Computed values

Compound & Space group & Case & Theory & Remark & Result \\
\hline
amorphous multicomponent oxide with In, Ga and Zn cations in a mole ratio of 5:1:3 & - & O atom (bonded to 2 In and 2 Zn; 3.46 Å from the defect) at an O vacancy (charge 0; the missing O was bonded to 2 In and 2 Zn; nearest metals Zn at 1.7 Å, Zn at 1.8 Å, In at 2.4 Å, In at 2.7 Å and Zn at 2.7 Å) & r²SCAN & such values missed their lab check; a learned potential made the glass; the sign means little, as η is near 1 & ¹⁷O QCC (C_Q) 1.44 MHz; asymmetry parameter η of the electric field gradient tensor 0.99 \\
gas-phase dissociative ionization e⁻ + Sr(C5Me5)2 → Sr(C5Me5) + C5Me5⁺ + 2 e⁻ & - & - & PBE0-D3(BJ)//ωB97X-D3(BJ) & not checked against measurements & 0 K thermochemical limit for the reaction 9.96 eV \\
monoclinic (P21/c) ZrO2 with Al on 6.25% of the cation sites, Si on 3.12% of the cation sites and compensating vacancies on 1.56% of the O sites & - & stress-free, one quasi-random Zr29Al2SiO63 cell & GGA-PBEsol & - & one third of the trace of the static dielectric tensor at fixed strain 19.6; lowest principal static dielectric constant at constant strain 17.2; intermediate principal value of the clamped static dielectric tensor 19.5; largest principal static ε$_r$ at constant strain 22.1 \\
antipolar orthorhombic ZrO$_2$ (space group Pbca) in which gadolinium and scandium substitute for 3.12% and 3.12% of the cations, respectively, and 1.56% of the oxygen sites are left empty to compensate & - & fully relaxed, single Zr$_{30}$GdScO$_{63}$ SQS & r²SCAN & not checked against measurements & E − E_Pca2_1 -5.9 meV per formula unit \\
perovskite polymorph of SrTiO$_3$ & - & (001) film at +2% biaxial strain, space group Ima2, pseudocubic axes a ≤ b, single domain at 0 K and fixed strain & r²SCAN+rVV10 with PBEsol's Born charges and ε∞ & this method missed its lab check; the cell is polar, so this may be a frozen ferroelectric's response; omits the quantum motion that keeps real SrTiO3 non-polar & static relative permittivity ε$_r$ (lowest principal value) 42.2; intermediate principal value of the static permittivity tensor 92.2; largest principal static dielectric constant 96.6 \\
isolated neutral F–Sb atom pair & - & collision: head-on, energy: CM frame, electronic state: lowest found & scalar-relativistic MP2 & not checked against measurements & distance of closest approach r$_0$ at E = 1000 eV 0.4858 Å; distance of closest approach r$_0$ at E = 3000 eV 0.3173 Å \\
amorphous multicomponent oxide with In, Ga and Zn cations in a mole ratio of 2:1:2 & - & O atom (neighbours Zn at 1.97 Å (which has 4 O), Zn at 2.04 Å (5 O), In at 2.11 Å (5 O), In at 2.18 Å (6 O)), quenched, defect-free, sample ID 4, 1 eV broadening applied, energy calibrant: measured ZnO peak & LAK with a full core hole on r²SCAN geometries & such values missed their lab check; a learned potential made the glass & X-ray absorption onset E$_{onset}$ at the O K edge (0.25 Mb criterion) 532.05 eV; spectral centroid E$_c$ of the oxygen K-edge absorption in the range 528 to 548 eV 538.49 eV; energy position of peak 1 of 3 in the O K-edge X-ray absorption near-edge structure 534.1 eV; O K-edge NEXAFS peak energy (2nd peak out of 3) 538.4 eV; O K-edge XANES peak position (peak 3 of 3) 541.5 eV \\
single Li atom on free-standing monolayer 1H-MoS$_2$ with a single Mo vacancy & - & at its energetically most favourable site & r²SCAN+rVV10 & - & absolute out-of-plane displacement from the sheet mid-plane 0.00 Å; q$_{Bader}$(Li) 0.88 e; atomic moment of lithium by Hirshfeld analysis 0.01 μB; net spin moment 1 μB; d$_{min}$(Li–S) 2.50 Å; d$_{min}$(Li–Mo) 3.20 Å \\
C & Fd-3m & Br on C's site & HSE06 & - & maximum stable charge state, q$_{max}$ 3 e; lowest thermodynamically stable charge state -1 e \\
Pca2_1 Hf$_{0.5}$Zr$_{0.5}$O$_2$:(La,Ga) with 6.25% La and 6.25% Ga on the cation sublattice and 3.12% charge-compensating V_O on the O sublattice & - & zero external stress, single Hf$_{14}$Zr$_{14}$La$_2$Ga$_2$O$_{62}$ SQS cell, lowest-lying free (unconstrained) switching path found, 32-f.u. cell & LDA & not checked against measurements; the path passes a structure below both polar states & ΔE$_{sw}$ (switching barrier) 13.6 meV per formula unit \\
LaCu$_2$Ge$_2$ & I4/mmm & DFT-r2SCAN optimised crystal structure & HSE06 + Boltzmann transport with a constant mean free path & the same calculation in r2SCAN missed its lab check & weak-field ordinary Hall coefficient at 295 K with the magnetic field along the a axis 4.63 ×10⁻¹⁰ m³/C; ordinary weak-field Hall coefficient at 295 K with the field along the c axis (negative for electron-like carriers) 1.56 ×10⁻¹⁰ m³/C; orientationally averaged weak-field ordinary Hall coefficient at 295 K 3.60 ×10⁻¹⁰ m³/C \\
Si2N2O & Cmc21 & vacancy of O next to a vacancy of O, charge -2, atom: N with 3 Si at 1.70 to 1.76 Å, 2.7 Å from the defect & HSE06 ΔSCF on r²SCAN geometries & such values missed their lab check & ΔBE(N 1s) vs. defect-free bulk -2.23 eV \\
an isolated pair of neutral Ag and I atoms & - & lowest electronic state found, relative to the separate atoms & scalar-relativistic r²SCAN & not checked against measurements & interaction energy at a separation of 2.4 Å -2.577 eV \\
amorphous multicomponent oxide with In, Ga and Zn cations in a mole ratio of 3:2:1 & - & O atom (bonded to 3 In and 1 Ga; 2.96 Å from the defect) at an O vacancy (charge +2; the missing O was bonded to 3 In and 1 Ga; nearest metals In at 2.1 Å, In at 2.5 Å, In at 2.5 Å, Ga at 2.8 Å and Ga at 3.7 Å) & LAK on r²SCAN geometries & such values missed their lab check; a learned potential made the glass & ¹⁷O QCC (C_Q) 2.44 MHz \\
polar orthorhombic (Pca21) ZrO$_2$ with Ti on 6.25% of the cation sites & - & +2% biaxially strained (001) film, disorder represented by a single Zr$_{30}$Ti$_2$O$_{64}$ SQS, concerted polarization flip, polar and spacer layers exchanging roles & r²SCAN+rVV10 & - & average volume per cation in the transition-state structure 34.77 Å³; theoretical bandgap energy (at the transition state) 3.53 eV \\
amorphous InGaZnO$_4$ (a-InGaZnO$_4$) & - & In atom (bonded to 5 O at 2.08 to 2.30 Å), defect-free, melt-quenched sample 8 & LAK on r²SCAN geometries & such values missed their lab check, which had only other elements; a learned potential made the glass; the sign means little, as η is near 1 & C_Q(¹¹⁵In) -219 MHz \\
second intermediate in the aqueous cleavage of the Ge-O bond of Ge(OH)2F-OSiH3 (a cluster model of SiGe's oxide) by F⁻ & - & 3 further explicit waters, etchant at 1 mol/L, associative path; at this point: adduct & B3LYP-D4/C-PCM & - & length of the Ge–O bond to the leaving group 1.844 Å \\
amorphous Si$_3$N$_4$, surface groups: 4.3 NH$_2$/nm² + 4.3 NH/nm² & - & reaction RuO4 → RuO4* (in which the surface's Si-N bond parts) at a full inhibitor layer of 1,2,4-triazole (bound by triazole + NH2* → C2H2N3* + NH3; 3.4 per nm²), less one molecule per cell,, 10 Pa gas pressure, 1.16 nm² cell & transition-state theory on rev-vdW-DF2//r²SCAN+rVV10 & not checked against measurements; from a constrained structure, not a true saddle; its edge-sharing tetrahedra may be unusually reactive; one patch of a glass that a learned potential made; the final products' energy is unknown; the slab has a lower form; with estimated vibrations & log10 of the net rate per site in s⁻¹ at 150 °C, ignoring competing reactions -35.5; log10 of the net rate per site in s⁻¹ at 250 °C, ignoring competing reactions -28.6; log10 of the net rate per site in s⁻¹ at 350 °C, ignoring competing reactions -23.8 \\
acetic acid adsorbed on bare Si(100), with buckled dimers (p(2×2)) & - & coverage 0.85 per nm², intact & ωB97M-V//r²SCAN+rVV10 & the same calculation in r2SCAN+rVV10 missed its lab check & binding energy to the surface (negative if bound) -1.65 eV \\
polar orthorhombic Pca2₁ Hf$_{0.5}$Zr$_{0.5}$O$_2$ with La on an Hf site paired with a vacant O site at the 180° domain wall on (100) & - & tetragonal pattern flipped across the wall, polar layers lined up, alternating cation planes stacked along c, complex in the +1 charge state occupying (0, 0, 0) and (-0.25, -0.25, 0.25) of the nonpolar parent structure, 3-coordinated oxygen site, one complex every 51 Å² of wall & r²SCAN on r²SCAN+rVV10 geometries & not checked against measurements; uncorrected for its images' field, which can attract the wall & abs(E$_{domain}$ 1 − E$_{domain}$ 2) of the defect 0.007 eV \\
molybdenum (Mo) & Im$\bar{3}$m & free-standing (110) nanofilm (thickness 0.67 nm), 3-atomic-layer slab, ordered N adsorption on the top side at a coverage of 7.1 × 10¹⁴ atoms/cm² & RPBE on rescaled r²SCAN geometries & this method missed its lab check on elements' work functions & average work function of the top and bottom surfaces 4.88 eV \\
I atom adsorbed on the Ni/Si-terminated (111) surface of NiSi & - & - & detailed balance with unit sticking on optB88-vdW//rev-vdW-DF2 & the same calculation in rev-vdW-DF2 missed its lab check on binding energies & common logarithm of the desorption rate coefficient k$_{des}$ in s⁻¹ at 200 °C -15.4; common logarithm of the desorption rate coefficient k$_{des}$ in s⁻¹ at 300 °C -10.3; common logarithm of the desorption rate coefficient k$_{des}$ in s⁻¹ at 400 °C -6.7 \\
hydrogenated a-SiC containing 42 atom % H (Si$_{40}$C$_{44}$H$_{60}$ supercell) & - & reaction Si-Si + H2O → Si-OH + H-Si of one molecule with one Si-Si bond, at a 2.41 Å bond chosen as representative, where the Si under attack is bound to 3 C and 1 Si and the departing Si to 3 C and 1 Si, the latter's back bonds at 100°, 104° and 118° to the bond & transition-state theory on r²SCAN+rVV10 & not checked against measurements; the glass is a bond-switching model; may be several orders of magnitude too high; the highest of 2 saddles; no tunnelling or back reaction & log10 rate coefficient (s⁻¹, molecule already at the bond, 25 °C) -30.1; lg r at 25 °C (reaction frequency r per bond in s⁻¹, gas uptake equilibrated at 1 bar) -37.4 \\
substrate-free ZrO$_2$ film with a thickness of 5 cation layers, cut parallel to the (111) plane of the polar Pca21 crystal & - & [001] polar axis, 1 N per 46 Å² cell replacing O on the positive side, each paired with one H⁺ added to the negative side & one-shot HSE06 on r²SCAN+rVV10 orbitals and geometries & this method missed its lab check; sensitive to the arrangement of H; the k-mesh can miss a band edge & ionization energy from the bulk VBM at the positive polar surface 7.59 eV; bulk-referenced IP on the negative side of the polarization 7.18 eV \\
gas-phase reaction [InMe2(OAc)]2 → 2 InMe2(OAc) & - & - & a collision-limit estimate on ωB97M-V//PBE0-D3(BJ) & not checked against measurements & upper limit of log10 k∞ (k∞ in s⁻¹) at 200 °C 10.3; upper limit of log10 k∞ (k∞ in s⁻¹) at 300 °C 12.0 \\
methylated amorphous SiO$_2$ with 2.8 × 10¹⁴ Si-CH$_3$/cm² and 1.4 × 10¹⁴ OH/cm² (SiOCH model) & - & reaction O-H* + MoCl5 → O-MoCl4* + HCl at a full inhibitor layer of (dimethylamino)trimethylsilane (bound by SiMe3(NMe2) + H* → SiC3H9* + C2H7N; 0.7 per nm²), 10 Pa gas pressure, 1.45 nm² cell & transition-state theory on optB88-vdW//r²SCAN+rVV10 & not checked against measurements; one patch of a glass that a learned potential made; the slab may have a lower form; with estimated vibrations & log10 of the net rate per site in s⁻¹ at 250 °C, ignoring competing reactions -14.5; log10 of the net rate per site in s⁻¹ at 400 °C, ignoring competing reactions -11.5; log10 of the net rate per site in s⁻¹ at 550 °C, ignoring competing reactions -9.6 \\
scandium trialuminide (Al$_3$Sc) & Pm$\bar{3}$m & O bound to the Al vacancy, oxygen with 3 Al and 2 Sc in its coordination shell & r²SCAN+rVV10 on rescaled r²SCAN geometries & not checked against measurements & interstitial O–vacancy binding energy without zero-point correction (positive = attractive) 0.38 eV; trapping energy of interstitial oxygen at the vacancy (positive if trapping is favourable, including r2SCAN zero-point energy) 0.41 eV \\
hafnium orthosilicate (HfSiO$_4$) & I4$_1$/amd & La$_{\mathrm{i}}$ diffusion, path: the lowest for long-range travel along one line, charge +3 & r²SCAN & not checked against measurements & diffusion barrier 1.71 eV; migration volume (positive if pressure raises the barrier) 4.4 Å³; biaxial strain sensitivity of the activation energy for migration, (001) plane, tension positive -486 meV/%; minimum strain derivative of the migration barrier over orientations, uniaxial stress along [100] (tensile strain positive) -293 meV/%; largest (most positive) strain coefficient of the migration energy among orientations, under uniaxial tension along [100] -168 meV/% \\
substrate-free HfO$_2$ film with a thickness of 8 cation layers, cut parallel to the (110) plane of the polar Pca21 crystal & - & ε$_{biaxial}$ = -3%, bare slab, polar axis ∥ [001] & HSE06 on r²SCAN+rVV10 geometries & not checked against measurements; it may have no barrier to the lower form; only metastable; the k-mesh can miss a band edge & bulk-referenced electron affinity (average of the two surfaces) 0.65 eV \\
amorphous WO$_3$ surface (4.1 OH nm⁻²) representing the native oxide on W compared with the amorphous HfO$_2$ surface (6.7 OH nm⁻²) & - & initial uptake of tetrakis(dimethylamido)hafnium with no inhibitor, precursor gas at 10 Pa & transition-state theory on r²SCAN+rVV10 (no better than guessing on published processes) & this method missed its lab check on sticking probabilities; first steps on ideal surfaces, not a film's selectivity; one patch of a glass that a learned potential made; this approach missed its lab check on selectivity; uptake on oxidised W may be too high & decades of uptake selectivity, oxidised W over HfO$_2$, at 150 °C 0.0; decades of uptake selectivity, oxidised W over HfO$_2$, at 250 °C 0.0; decades of uptake selectivity, oxidised W over HfO$_2$, at 350 °C 0.0 \\
gas-phase dissociative ionization e⁻ + GaMe(iPr) → Ga(iPr) + CH3⁺ + 2 e⁻ & - & - & r²SCAN-D4//ωB97X-D3(BJ) & not checked against measurements & 0 K thermochemical limit for the reaction 11.65 eV \\
GaCl$_3$ adsorbed on a bare TiSi$_2$ (C54) (001) slab & - & molecular adsorbate, areal density 0.64 nm⁻² & r²SCAN+rVV10 & the thin slab distorts; the surface is metastable, as it has a lower form; at best metastable, as a reacted form is lower in r2SCAN+rVV10 & d$_{min}$(Cl_ads-Ti_surf) 2.48 Å; d$_{min}$(Ga_ads-Si_surf) 2.37 Å; largest Ga-Cl bond length change, adsorbed minus free molecule 0.351 Å \\